First-principles data

formula	system	theory	remark	energy relative to rutile [meV per formula unit]
baddeleyite-type TiO2 with 5 Zr for Ti in 8 formula units	1 SQS cell, stress = 0	GGA-PBEsol	not checked against measurements; these methods wrongly put other TiO2 phases below rutile; the baddeleyite-type cell's phonons weren't tested	-108.4
anatase TiO2 with 1 Sc for Ti and 1 Cl for O in 8 formula units	lowest arrangement found, stress-free	GGA-PBEsol	the same calculation in r2SCAN+rVV10 missed its lab check; these methods wrongly put other TiO2 phases below rutile	24.5
α-PbO₂-type TiO₂ with 1 Te substituted for Ti per 8 formula units	at zero stress	GGA-PBEsol	the same calculation in r2SCAN+rVV10 missed its lab check; these methods wrongly put other TiO2 phases below rutile; the α-PbO2-type cell's phonons weren't tested	-21.4
anatase TiO2 with 2 Y for Ti and 1 O vacancy in 12 formula units	lowest arrangement found, stress-free	LDA	the same calculation in r2SCAN+rVV10 missed its lab check; the rutile cell can't hold a distortion that may lower it; these methods wrongly put other TiO2 phases below rutile	-38.6
brookite TiO₂ with 1 Mg substituting for Ti and 1 O vacancy per 16 formula units	fully optimized lattice, most stable atomic arrangement found	LDA	the same calculation in r2SCAN+rVV10 missed its lab check; these methods wrongly put other TiO2 phases below rutile; the brookite cell's phonons weren't tested	-22.8
α-PbO₂-type TiO₂ with 4 In and 4 Ta both substituting for Ti per 8 formula units	fully optimized lattice, most stable atomic arrangement found	HSE06 on r²SCAN+rVV10 geometries	the same calculation in r2SCAN+rVV10 missed its lab check; these methods wrongly put other TiO2 phases below rutile; the α-PbO2-type cell's phonons weren't tested	-131.0
α-PbO₂-type TiO₂ co-doped with 1 Y on Ti sites and 1 Cl on O sites in 8 formula units	fully optimized lattice, most stable atomic arrangement found	HSE06 on r²SCAN+rVV10 geometries	the same calculation in r2SCAN+rVV10 missed its lab check; the α-PbO2-type cell is partly reconstructed; functionals give different forms of the α-PbO2-type cell; these methods wrongly put other TiO2 phases below rutile; the α-PbO2-type cell's phonons weren't tested	54.5
anatase TiO2 with 1 Ca for Ti and 2 Ta for Ti in 8 formula units	lowest arrangement found, stress-free	LDA	the same calculation in r2SCAN+rVV10 missed its lab check; these methods wrongly put other TiO2 phases below rutile	-27.5
anatase TiO2 with 1 La for Ti and 1 F for O in 8 formula units	lowest arrangement found, stress-free	GGA-PBEsol	the same calculation in r2SCAN+rVV10 missed its lab check; the rutile cell is partly reconstructed; these methods wrongly put other TiO2 phases below rutile	-67.8
anatase TiO₂:Gd,H (1 Gd replacing Ti, 1 interstitial H, 8-formula-unit cell)	fully optimized lattice, most stable atomic arrangement found	GGA-PBEsol	the same calculation in r2SCAN+rVV10 missed its lab check; these methods wrongly put other TiO2 phases below rutile	-54.2
brookite TiO2 with 1 Al for Ti and 1 Ta for Ti in 8 formula units	fully optimized lattice, most stable atomic arrangement found	LDA	the same calculation in r2SCAN+rVV10 missed its lab check; these methods wrongly put other TiO2 phases below rutile; the brookite cell's phonons weren't tested	-28.1
anatase-phase TiO₂ in which 1 Sr and 2 Ta replace Ti atoms in a cell of 8 formula units	fully optimized lattice, most stable atomic arrangement found	GGA-PBEsol	the same calculation in r2SCAN+rVV10 missed its lab check; these methods wrongly put other TiO2 phases below rutile	-114.6
anatase-phase TiO₂ with 2 Er substituted for Ti and 1 O atom removed in a cell of 12 formula units	fully optimized lattice, most stable atomic arrangement found	r²SCAN+rVV10	this method missed its lab check; the rutile cell can't hold a distortion that may lower it; these methods wrongly put other TiO2 phases below rutile	-17.3
Ga-doped anatase TiO₂ (3 Ga substituting for Ti and 1 interstitial Ga per 16 formula units)	fully optimized lattice, most stable atomic arrangement found	r²SCAN+rVV10	this method missed its lab check; the rutile cell can't hold a distortion that may lower it; these methods wrongly put other TiO2 phases below rutile	48.1
Zr-alloyed anatase TiO₂ with 3 Zr on the Ti sublattice per 8 formula units	1 SQS cell, stress = 0	r²SCAN+rVV10	this method missed its lab check; these methods wrongly put other TiO2 phases below rutile	-9.7
α-PbO2-type TiO2 with 1 Gd for Ti and 1 Ta for Ti in 8 formula units	lowest arrangement found, stress-free	HSE06 on r²SCAN+rVV10 geometries	the same calculation in r2SCAN+rVV10 missed its lab check; the α-PbO2-type cell is partly reconstructed; these methods wrongly put other TiO2 phases below rutile; the α-PbO2-type cell's phonons weren't tested	-66.4
α-PbO₂-type TiO₂ with 2 In and 1 Mo both substituting for Ti per 8 formula units	fully optimized lattice, most stable atomic arrangement found	LDA	the same calculation in r2SCAN+rVV10 missed its lab check; these methods wrongly put other TiO2 phases below rutile; the α-PbO2-type cell's phonons weren't tested	-79.1
16-formula-unit cell of brookite TiO₂ with 1 Ge substituted for Ti	at zero stress	LDA	the same calculation in r2SCAN+rVV10 missed its lab check; these methods wrongly put other TiO2 phases below rutile; the brookite cell's phonons weren't tested	-20.8
α-PbO₂-type TiO₂ with 5 Sn substituted for Ti per 8 formula units	1 SQS cell, stress = 0	GGA-PBEsol	the same calculation in r2SCAN+rVV10 missed its lab check; these methods wrongly put other TiO2 phases below rutile; the α-PbO2-type cell's phonons weren't tested	-4.7
anatase-phase TiO₂ with 1 Zn substituted for Ti and 1 O atom removed in a cell of 8 formula units	fully optimized lattice, most stable atomic arrangement found	GGA-PBEsol	the same calculation in r2SCAN+rVV10 missed its lab check; these methods wrongly put other TiO2 phases below rutile	-34.4
α-PbO₂-type TiO₂ co-doped with 1 Sr on Ti sites and 2 F on O sites in 8 formula units	fully optimized lattice, most stable atomic arrangement found	GGA-PBEsol	the same calculation in r2SCAN+rVV10 missed its lab check; the α-PbO2-type cell is partly reconstructed; these methods wrongly put other TiO2 phases below rutile; the α-PbO2-type cell's phonons weren't tested	-1.6
anatase TiO₂ co-doped with 1 P on Ti and 1 N on O sites per 8 formula units	fully optimized lattice, most stable atomic arrangement found	GGA-PBEsol	the same calculation in r2SCAN+rVV10 missed its lab check; these methods wrongly put other TiO2 phases below rutile	-84.4
brookite TiO2 with 1 Al for Ti and 1 Cl for O in 16 formula units	fully optimized lattice, most stable atomic arrangement found	r²SCAN+rVV10	this method missed its lab check; the rutile cell can't hold a distortion that may lower it; these methods wrongly put other TiO2 phases below rutile; the brookite cell's phonons weren't tested	-6.3
α-PbO2-type TiO2 with 1 Al for Ti and 1 Sb for Ti in 16 formula units	lowest arrangement found, stress-free	GGA-PBEsol	the same calculation in r2SCAN+rVV10 missed its lab check; these methods wrongly put other TiO2 phases below rutile; the α-PbO2-type cell's phonons weren't tested	-6.3